First-principles data

At the DFT-PBEsol level, ordered Ge0.25Si0.75O2 (C2, no. 5) (-1.5% [010] uniaxial strain) shows a direction-averaged hole mass mh (harmonic mean) of 2.362 m_e, a strain energy of 0.726 meV/atom and a longitudinal stress in uniaxial tension (+) or compression (−) of -0.666 GPa. At the PBE+D3(BJ) level, MoW3Se6Te2 (P3m1, no. 156) ((0001)-plane biaxial strain: +1.5%) shows a direction-averaged hole mass mh (harmonic mean) of 0.840 m_e, a strain energy of 5.817 meV/atom and an avg. in-plane stress (+ = tension) of 2.983 GPa.